First-principles data

- cubic ordered Si<sub>0.625</sub>Ge<sub>0.375</sub> (space group P-43m), -1.5% [110] uniaxial strain: r²SCAN wavenumber of the lowest-lying optical phonon at the Brillouin zone centre (negative if imaginary) 106.3 cm⁻¹
- α-SnO (space group P4/nmm), +0.5% biaxial strain in the (001) plane: optB88-vdW wavenumber of the lowest-lying optical phonon at the Brillouin zone centre (negative if imaginary) 97.73 cm⁻¹
- rhombohedral Nb<sub>4</sub>Se<sub>3</sub> (space group R-3m): GFN1-xTB (tight binding) wavenumber of the lowest-lying optical phonon at the Brillouin zone centre (negative if imaginary) 30.43 cm⁻¹
- cubic TiSiO<sub>4</sub> (space group F-43m): GGA-PBEsol wavenumber of the lowest-lying optical phonon at the Brillouin zone centre (negative if imaginary) 18.79 cm⁻¹, mean electronic dielectric constant ε<sub>∞</sub> 2.597, n<sub>avg</sub> (long-wavelength limit, mean over directions) 1.612, linear birefringence (e-ray index minus o-ray index) 0.000
- tetragonal CuO (space group P4<sub>2</sub>/mmc), +1.5% biaxial strain parallel to (001): LDA wavenumber of the lowest-lying optical phonon at the Brillouin zone centre (negative if imaginary) 183.8 cm⁻¹
- hexagonal Ru<sub>6</sub>GeSi<sub>2</sub> (space group P-62m): MACE-MPA-0 (machine-learned potential) wavenumber of the lowest-lying optical phonon at the Brillouin zone centre (negative if imaginary) 56.34 cm⁻¹
- orthorhombic RbBF<sub>4</sub> (space group Cmcm): r²SCAN wavenumber of the lowest-lying optical phonon at the Brillouin zone centre (negative if imaginary) 11.25 cm⁻¹, mean electronic dielectric constant ε<sub>∞</sub> 1.687, n<sub>avg</sub> (long-wavelength limit, mean over directions) 1.299; vs measured: RbBF4 (Pnma): refractive index 1.333 (at 589 nm)
- CTiO4 (space group F-43m): GGA-PBEsol wavenumber of the lowest-lying optical phonon at the Brillouin zone centre (negative if imaginary) -85.22 cm⁻¹, mean electronic dielectric constant ε<sub>∞</sub> 3.242, n<sub>avg</sub> (long-wavelength limit, mean over directions) 1.800, linear birefringence (e-ray index minus o-ray index) 0.000